rVV10 run on Mg2Pb4I11Br (Pm) finished: mean distance between the magnesium site and the 6 closest atoms = 2.978 Å